Computed values

## Ru–ring bond cleavage in Ru(cyclo[C(CHCH₃)CHCHCHCHCH])(CH₂CHCHCH₂)* on Ru(10-11) to give adsorbed Ru(CH₂CHCHCH₂) and adsorbed cyclo[C(CHCH₃)CHCHCHCHCH]
harmonic transition-state theory on r2SCAN+rVV10//rev-vdW-DF2 results
remark: the same calculation in rev-vdW-DF2 missed its lab check on barriers; no saddle, and the path may rise further
log10 of the reverse rate constant in s⁻¹ at 300 °C, per site at unit coverages: 8.4

## reaction of adsorbed HCl with adsorbed O to form adsorbed OH and adsorbed Cl on molybdenum (111)
harmonic transition-state theory on r2SCAN+rVV10//rev-vdW-DF2 results
remark: the same calculation in rev-vdW-DF2 missed its lab check on barriers; no saddle, as the path falls straight to the products; a reactant or product has no intact minimum
log10 of the reverse rate constant in s⁻¹ at 300 °C, per site at unit coverages: -2.7

## the reaction Al(CH3)3* + TiI4* → Al(CH3)3I* + TiI3* on Al-terminated γ-TiAl(110)
harmonic transition-state theory on optB88-vdW//rev-vdW-DF2 results
remark: the same calculation in rev-vdW-DF2 missed its lab check on barriers; the saddle is only one stage's, and another may be higher; DFT didn't follow the whole path
log10 of the reverse rate constant in s⁻¹ at 300 °C, per site at unit coverages: 3.1

## elementary step Al(CH₃)₃Cl* + Rh(PF₃)₂* → Rh(CH₃)(PF₃)₂* + Al(CH₃)₂Cl* on Al/Rh-terminated RhAl(110)
harmonic transition-state theory on RPBE//rev-vdW-DF2 results
remark: only an estimate, as no saddle converged; further bonds break past the saddle
log10 of the reverse rate constant in s⁻¹ at 300 °C, per site at unit coverages: -0.9

## NH₃ + O → NH₂ + OH reaction with all species adsorbed on Ni(111)
harmonic transition-state theory on RPBE//rev-vdW-DF2 results
log10 of the reverse rate constant in s⁻¹ at 300 °C, per site at unit coverages: 8.2

## the reaction CH4* → CH3* + H* on Al/Ni-terminated NiAl(110) precovered with 12.8 Al per nm², 0.94 nm² cell
harmonic transition-state theory on RPBE//rev-vdW-DF2 results
remark: the surface itself rearranges
log10 of the reverse rate constant in s⁻¹ at 300 °C, per site at unit coverages: 0.2

## the reaction AlBr3* → AlBr2* + Br* on W(110)
harmonic transition-state theory on rev-vdW-DF2 results
remark: this method missed its lab check on barriers; a bond is so stretched that an adsorbate may be little more than its pieces
log10 of the reverse rate constant in s⁻¹ at 300 °C, per site at unit coverages: 5.8

## formation of Ir(CH₃C(O)CC(CH₃)O)(acac)2* + H* from Ir(acac)3* on Ir(111), acac: acetylacetonate
harmonic transition-state theory on RPBE//rev-vdW-DF2 results
log10 of the reverse rate constant in s⁻¹ at 300 °C, per site at unit coverages: 9.3
reactive sticking coefficient at 300 °C (log10): -26.2

## scission of surface-bound SiH₃SiH₂ into surface-bound SiH₃ and SiH₂ on the Co/Si termination of CoSi₂(110)
harmonic transition-state theory on RPBE//rev-vdW-DF2 results
remark: the barrier may be far too high, as the path may not begin at the reactant's lowest pose; an earlier saddle may be higher
log10 of the reverse rate constant in s⁻¹ at 300 °C, per site at unit coverages: 7.9

## the reaction cyclo[CH(SiH)CHCHCHCH]* → cyclo[CH(Si)CHCHCHCH]* + H* on Sc/Si-terminated ScSi(010) (axes c < a < b)
harmonic transition-state theory on optB88-vdW//rev-vdW-DF2 results
remark: the same calculation in rev-vdW-DF2 missed its lab check on barriers
log10 of the reverse rate constant in s⁻¹ at 300 °C, per site at unit coverages: 8.0

## conversion of the ring species cyclo[CH₂CH₂CH₂CH₂CH₂CH₂]* to cyclo[CH₂CH₂CH₂CH₂CH₂CH]* with release of H* onto Co(0001)
harmonic transition-state theory on RPBE//rev-vdW-DF2 results
log10 of the reverse rate constant in s⁻¹ at 300 °C, per site at unit coverages: 9.6
reactive sticking coefficient at 300 °C (log10): -15.7

## surface reaction Al(C₂H₅)₂(ads) + CuCl(ads) → Al(C₂H₅)₂Cl(ads) + Cu(ads) on Al-terminated θ-CuAl₂(001)
harmonic transition-state theory on r2SCAN+rVV10//rev-vdW-DF2 results
remark: the same calculation in rev-vdW-DF2 missed its lab check on barriers; the surface itself rearranges
log10 of the reverse rate constant in s⁻¹ at 300 °C, per site at unit coverages: 3.7

## the reaction SiCl3N(C(CH3)(NCH3))(CH3)* → Me-amd* + SiCl3* on Si-terminated IrSi(011) (axes b < a < c), Me-amd: N,N'-dimethylacetamidinate
harmonic transition-state theory on r2SCAN+rVV10//rev-vdW-DF2 results
remark: the same calculation in rev-vdW-DF2 missed its lab check on barriers; only an estimate, as no saddle converged
log10 of the reverse rate constant in s⁻¹ at 300 °C, per site at unit coverages: -9.0
reactive sticking coefficient at 300 °C (log10): 0.0

## CH₃OH* → CH₂OH* + H* on the Al-terminated Al₃Ta(110) surface
harmonic transition-state theory on RPBE//rev-vdW-DF2 results
remark: a lower minimum than the products' lies just after the saddle
log10 of the reverse rate constant in s⁻¹ at 300 °C, per site at unit coverages: 1.9

## the reaction SiH2I2* → SiH2I* + I* on Si-terminated PtSi(011) (axes b < a < c) precovered with 3.8 CH2CHCH2 per nm², 1.58 nm² cell
harmonic transition-state theory on RPBE//rev-vdW-DF2 results
remark: the barrier may be too high, as the path starts above the reactants' lowest state
log10 of the reverse rate constant in s⁻¹ at 300 °C, per site at unit coverages: -3.2
log10(reaction probability per collision from the gas) at 300 °C, site blocking by the layer ignored: -19.5

## elementary step NH₃* + I* → NH₂* + HI* on N/Ti-terminated TiN(100)
harmonic transition-state theory on r2SCAN+rVV10//rev-vdW-DF2 results
remark: the same calculation in rev-vdW-DF2 missed its lab check on barriers
log10 of the reverse rate constant in s⁻¹ at 300 °C, per site at unit coverages: 12.8

## elementary step CHC(ads) → CH(ads) + C(ads) on tetragonal MoSi₂(112) with Si termination
harmonic transition-state theory on optB88-vdW//rev-vdW-DF2 results
remark: the same calculation in rev-vdW-DF2 missed its lab check on barriers; the surface itself rearranges; a much lower path may exist
log10 of the reverse rate constant in s⁻¹ at 300 °C, per site at unit coverages: 0.1

## the reaction Al(C2H5)2(acac)* → Al(C2H5)2* + acac* on Al/Ir-terminated IrAl(110), acac: acetylacetonate
harmonic transition-state theory on rev-vdW-DF2 results
remark: this method missed its lab check on barriers; the barrier may be far too high, as the path may not begin at the reactant's lowest pose
log10 of the reverse rate constant in s⁻¹ at 300 °C, per site at unit coverages: 9.5
reactive sticking coefficient at 300 °C (log10): 0.0

## the reaction SiI2* → SiI* + I* on Si-terminated C49-TiSi2(021) (axes a < c < b)
harmonic transition-state theory on optB88-vdW//rev-vdW-DF2 results
remark: the same calculation in rev-vdW-DF2 missed its lab check on barriers; the saddle has no imaginary mode on a rigid slab
log10 of the reverse rate constant in s⁻¹ at 300 °C, per site at unit coverages: 5.5
reactive sticking coefficient at 300 °C (log10): 0.0

## Al–I scission in adsorbed Al(CH₃CH(CH₂)CH₃)2I yielding surface-bound Al(CH₃CH(CH₂)CH₃)2 and I fragments on Al/Sc-terminated Al₃Sc(111)
harmonic transition-state theory on optB88-vdW//rev-vdW-DF2 results
remark: the same calculation in rev-vdW-DF2 missed its lab check on barriers
log10 of the reverse rate constant in s⁻¹ at 300 °C, per site at unit coverages: 9.9
reactive sticking coefficient at 300 °C (log10): 0.0

## the reaction iPr-dad* → 2 CH3CH(CH3)NCH* on Ni/Si-terminated NiSi(111), iPr-dad: 1,4-diisopropyl-1,4-diazabutadiene
harmonic transition-state theory on RPBE//rev-vdW-DF2 results
remark: the barrier may be too low, as DFT didn't follow the whole path
log10 of the reverse rate constant in s⁻¹ at 300 °C, per site at unit coverages: 5.5
reactive sticking coefficient at 300 °C (log10): -0.6

## Mo(NH)Br* → Mo(NH)* + Br* on the Mo/N-terminated β-Mo₂N(001) surface
harmonic transition-state theory on rev-vdW-DF2 results
remark: this method missed its lab check on barriers; the program warned about an electronic state; the saddle has no imaginary mode on a rigid slab
log10 of the reverse rate constant in s⁻¹ at 300 °C, per site at unit coverages: 11.2

## SiBrI₃(a) → SiI₃(a) + Br(a) on the Si-terminated (112) face of the tetragonal polymorph of WSi₂
harmonic transition-state theory on optB88-vdW//rev-vdW-DF2 results
remark: the same calculation in rev-vdW-DF2 missed its lab check on barriers; the barrier may be far too high, as the path may not begin at the reactant's lowest pose; the saddle is mainly another motion than the bond's breaking; further bonds break past the saddle
log10 of the reverse rate constant in s⁻¹ at 300 °C, per site at unit coverages: 1.7
reactive sticking coefficient at 300 °C (log10): 0.0

## dissociation of Ta(NH₃)Cl₄* into Ta(NH₂)Cl₄* and H* on N-terminated ε-TaN(10-11)
harmonic transition-state theory on optB88-vdW//rev-vdW-DF2 results
remark: the same calculation in rev-vdW-DF2 missed its lab check on barriers; a bond is so stretched that an adsorbate may be little more than its pieces
log10 of the reverse rate constant in s⁻¹ at 300 °C, per site at unit coverages: -4.2

## reaction AlH2(iPr-amd)* → AlH(iPr-amd)* + H* on Al/Co-terminated CoAl(110), iPr-amd: N,N'-diisopropylacetamidinate
harmonic transition-state theory on RPBE//rev-vdW-DF2 results
log10 of the reverse rate constant in s⁻¹ at 300 °C, per site at unit coverages: 12.3
reactive sticking coefficient at 300 °C (log10): 0.0

## the reaction SiH3SiH2SiH2* → SiH3SiH2* + SiH2* on Si-terminated TiSi(210) (axes b < c < a)
harmonic transition-state theory on optB88-vdW//rev-vdW-DF2 results
remark: the same calculation in rev-vdW-DF2 missed its lab check on barriers
log10 of the reverse rate constant in s⁻¹ at 300 °C, per site at unit coverages: 5.7

## reaction Rh(MeCp)(chd)* + O* → Rh(cyclo[C(CH2)CHCHCHCH])(chd)* + OH* on Rh(211), chd: 1,3-cyclohexadiene
harmonic transition-state theory on r2SCAN+rVV10//rev-vdW-DF2 results
remark: the same calculation in rev-vdW-DF2 missed its lab check on barriers; a bond is so stretched that an adsorbate may be little more than its pieces; the slab's lower magnetic state isn't used
log10 of the reverse rate constant in s⁻¹ at 300 °C, per site at unit coverages: -11.0

## the reaction SiF3N(CH3)2* → SiF2N(CH3)2* + F* on Si-terminated MnP-type RhSi(011) (axes b < a < c)
harmonic transition-state theory on RPBE//rev-vdW-DF2 results
remark: the saddle is mainly another motion than the bond's breaking
log10 of the reverse rate constant in s⁻¹ at 300 °C, per site at unit coverages: -1.8
reactive sticking coefficient at 300 °C (log10): -11.7

## surface step NH* + O* → OH* + N* over Al-terminated RuAl(100)
harmonic transition-state theory on optB88-vdW//rev-vdW-DF2 results
remark: the same calculation in rev-vdW-DF2 missed its lab check on barriers
log10 of the reverse rate constant in s⁻¹ at 300 °C, per site at unit coverages: 9.3

## SiH₂I(ads) → SiH₂(ads) + I(ads) on Ni-terminated δ-Ni₂Si(100) (axes b < a < c)
harmonic transition-state theory on optB88-vdW//rev-vdW-DF2 results
remark: the same calculation in rev-vdW-DF2 missed its lab check on barriers
log10 of the reverse rate constant in s⁻¹ at 300 °C, per site at unit coverages: 7.8

## SiI₂CH₃* → SiICH₃* + I* on the Si-terminated TaSi₂(10-12) surface
harmonic transition-state theory on RPBE//rev-vdW-DF2 results
remark: the surface itself rearranges
log10 of the reverse rate constant in s⁻¹ at 300 °C, per site at unit coverages: 10.2

## SiH₃OCH₃* → SiH₂OCH₃* + H* on the Si-terminated NbSi₂(10-12) surface
harmonic transition-state theory on rev-vdW-DF2 results
remark: this method missed its lab check on barriers; the surface itself rearranges
log10 of the reverse rate constant in s⁻¹ at 300 °C, per site at unit coverages: 7.7